DFT results

formula	case	functional	remark	result
polar orthorhombic (Pca21) Hf0.5Zr0.5O2 with Y on 3.12% of the cation sites and H on 1.56% of the anion sites	stress-free, one quasi-random Zr16Hf15YO63H cell	HSE	not checked against measurements	a-axis length 5.260 Å; unit-cell parameter b 5.053 Å; unit-cell parameter c 5.082 Å
defective CaTiO3 in the perovskite structure with 1 O vacancy and 2 Ti-site Sc per 8 f.u.	minimum-energy configuration among those sampled, fully optimized, P1 symmetry, a ≤ b ≤ c in pseudocubic notation	DFT-LDA	not checked against measurements	unit-cell dimension a 3.779 Å; b lattice parameter 3.790 Å; c-axis length 3.862 Å; V/f.u. 55.32 Å3; average cation–anion–cation bond angle between linked octahedra 150.6 deg; max(abs(α − 90°), abs(β − 90°), abs(γ − 90°)) 0.4 deg